First-principles data

| compound | symmetry | system | method | remark | formation enthalpy [eV] |
|---|---|---|---|---|---|
| CuPt-ordered Ga2AsSb | - | neutral Sb vacancy defect, 28-atom supercell, referenced to the pure elements | DFT (PBE) | - | 2.18 |
| FeCo4 | I4/mmm, tetragonal | neutral Co vacancy defect (next to 8 Co and 4 Fe), supercell size: 25 atoms, chemical potential limit: Co-rich | MACE-MPA-0 (machine-learned potential) | - | 1.72 |
| InSbNi2O6 | R3, rhombohedral | neutral Sb-on-Ni antisite (site 2 of 2), 40-atom supercell, referenced to the pure elements | DFT (PBE) | not the ground state | 1.12 |
| GaAlTe2 | - | neutral Al-on-Ga antisite in a sheet, -0.8% in-plane biaxial strain, 36-atom supercell, referenced to the pure elements | PET-OMat-S (machine-learned potential) | - | 0.00 |